Crystal	Symmetry	Method	Remark	Result
Sc2TiGeC	P4/mmm	r²SCAN	doubtful	min. optical phonon freq. at Γ (imag. as negative) 102.7 cm-1
BaNb2O6	C2/m	r²SCAN	-	min. optical phonon freq. at Γ (imag. as negative) 84.83 cm-1; direction-averaged lattice contribution to the thermal conductivity at 300 K 3.782 W/(m·K); directionally averaged lattice thermal conductivity at 300 K without isotope scattering 3.788 W/(m·K)